SnTiN2 (Ima2) by DFT-PBEsol => hole mass (harmonic mean over directions) 0.413 m_e
In6TeSe2S3 (Cm), ε_[100] = -1.2%, uniaxial by DFT (LDA) (remark: doubtful: the gap is so narrow that the bands may be inverted) => hole mass (harmonic mean over directions) 0.093 m_e
BaSrZr2O6 (Amm2) by DFT-PBEsol (remark: doubtful) => hole mass (harmonic mean over directions) 1.248 m_e
Ge3Si3N8 (P-6), ε_biax = -2% in the (0001) plane by LAK => hole mass (harmonic mean over directions) 1.320 m_e
In2BN3 (P6_3mc) by mBJ => hole mass (harmonic mean over directions) 0.405 m_e
Ruddlesden-Popper distrontium stannate (I4/mmm), ε_biax = -1.6% in the (110) plane by DFT-r2SCAN (remark: doubtful) => hole mass (harmonic mean over directions) 1.402 m_e
NaHZr2O5 (Cm) by DFT-PBE => hole mass (harmonic mean over directions) 1.593 m_e
O3-sodium cobalt oxide (R-3m) by GLLB-SC => hole mass (harmonic mean over directions) 3.775 m_e
InGa3Se3S (P3m1) by optB86b-vdW => hole mass (harmonic mean over directions) 0.236 m_e
orthorhombic lanthanum dititanate (Cmc2_1), ε_biax = -2.25% in the (001) plane by rev-vdW-DF2 => hole mass (harmonic mean over directions) 2.448 m_e, energy relative to the unstrained cell 10.43 meV/atom, mean in-plane stress, positive in tension -5.891 GPa
MgZn4S4Se (R3m) by DFT-PBE => hole mass (harmonic mean over directions) 0.587 m_e
NaHSeO4 (sodium biselenate) (P2_1/c), cell parameters taken from NaHSO4 by SCAN (remark: doubtful) => hole mass (harmonic mean over directions) 5.364 m_e
NbReS2Se2 (Cm) by PBE+D3(BJ) => hole mass (harmonic mean over directions) 0.779 m_e
ScGe2SbTe5 (P3m1) by DFT-r2SCAN => hole mass (harmonic mean over directions) 0.083 m_e
Cd4SSe2Te (Pm) by DFT-PBE (remark: doubtful: the gap is so narrow that the bands may be inverted) => hole mass (harmonic mean over directions) 0.136 m_e
BaCaTi2O6 (Fm-3m), ε_biax = +0.75% in the (111) plane by DFT-r2SCAN (remark: doubtful: the result may have an error that comes from the set-up or the analysis) => hole mass (harmonic mean over directions) 1.244 m_e
WSTe (Cm), ε_[100] = -2.4%, uniaxial by PBE+D3(BJ) => hole mass (harmonic mean over directions) 0.952 m_e, energy relative to the unstrained cell 1.897 meV/atom, uniaxial stress, positive in tension -1.245 GPa
titania(B) (C2/m), ε_[010] = +1.5%, uniaxial by GFN1-xTB (tight binding) (remark: doubtful) => hole mass (harmonic mean over directions) 4.540 m_e [experiment: unstrained TiO2 (anatase, I41/amd): hole mass = 0.8 m_e (298 K)]
calcite-type ScBO3 (R-3c), +2% biaxial strain in the (11-20) plane, other dimensions held by DFT-PBE (remark: doubtful) => hole mass (harmonic mean over directions) 1.691 m_e
ScSbSeTe2 (P2_1/m) by PBE+D3(BJ) => hole mass (harmonic mean over directions) 0.361 m_e
In2Si2O7 (indium pyrosilicate) (C2/m) by PBE+D3 (remark: doubtful) => hole mass (harmonic mean over directions) 2.124 m_e
CaCu2O4 (I4_1/a), (001) biaxial strain, ε∥ = -4.5%, ε⊥ = 0 by DFT-PBEsol (remark: doubtful) => hole mass (harmonic mean over directions) 3.249 m_e
CuGaW2O8 (P2), ε_biax = -3% in the (001) plane by DFT-PBE (remark: doubtful) => hole mass (harmonic mean over directions) 2.071 m_e
sarcopside-type Ni3P2O8 (P21/c) by DFT-PBEsol (remark: doubtful) => hole mass (harmonic mean over directions) 1.878 m_e